We ran r2SCAN meta-GGA on TiMoN₂ in #59 and found that its bulk modulus is 331 GPa. When C₈H₁₇N₃O₅ in #4 is calculated with r2SCAN+rVV10, the nearest neighbours (H–O) is 0.97 Å, the nearest neighbours (H–N) is 1.02 Å, the nearest neighbours (C–H) is 1.09 Å and the nearest neighbours (C–O) is 1.24 Å. When Sc₄NiTe in #62 is calculated with r2SCAN meta-GGA, the energy of formation is -0.63 eV per atom. When La₃RhAl₃Ge₂ in #189 is calculated with r2SCAN meta-GGA, the unscreened plasma energy of free electrons is 2.45 eV, the least unscreened plasma energy over polarisations is 2.21 eV, the lowest plasmon is 13.97 eV, the sunlight absorbed by an opaque piece is 49 %, the daylight through a 10 nm film is 19 % and the width of hyperbolic range is 0.00 eV. When RbFe(SeO₄)₂ in #150 is calculated with r2SCAN+U, the mean spins with what they induce (Fe) is 5 μB. We ran r2SCAN meta-GGA on SmRu₂Ge₂ in #139 and found that its nearest neighbours (Ru–Ge) is 2.43 Å and its nearest neighbours (Sm–Ru) is 3.27 Å. When ScPt₅Ge in #123 is calculated with r2SCAN meta-GGA, the states at the Fermi level per eV per atom of its element (Sc 3d) is 0.12, the states at the Fermi level per eV per atom of its element (Pt 5d) is 0.29, the states at the Fermi level per eV per atom of its element (Ge 4s) is 0.027 and the states at the Fermi level per eV per atom of its element (Ge 4p) is 0.13. When Li₄CoCrO₆ in #5 is calculated with r2SCAN+U, the hole mass (at 4° from a) is 1.6 m_e, the hole mass (along b) is 3.0 m_e and the hole mass (at 4° from the normal to the ab plane) is 4.3 m_e. We ran r2SCAN+rVV10 on MgHgSe₂ in #156 and found that its electron density of states mass is 0.090 m_e, its effective density of conduction states at 300 K is 6.8e+17 per cm³, its distance to the next conduction band is 2.37 eV, its hole mass is 0.90 m_e, its hole density of states mass is 1.7 m_e and its effective density of valence states at 300 K is 5.6e+19 per cm³. We ran r2SCAN shifted to the HSE06 gap on cuprosklodowskite (CuU₂Si₂O₁₀(OH)₂·6H₂O) and found that its refractive index at long wavelengths is 1.65, its electronic permittivity is 2.74, its refractive index at 589 nm is 1.68, its birefringence at long wavelengths is 0.077, its birefringence at 589 nm is 0.069 and its Abbe number is 41. When Mg₃ZnO₄ in #123 is calculated with r2SCAN meta-GGA, the gap slope with pressure is 32.9 meV/GPa, the calculated gap slope with log volume is -5.70 eV, the calculated least direct gap slope with log volume is -8.90 eV and the hydrostatic bulk modulus is 173 GPa. When LiGeCl3 in R3m is calculated with HSE06 hybrid DFT, the calculated least direct gap is 5.33 eV and the calculated band gap with spin-orbit coupling is 5.24 eV.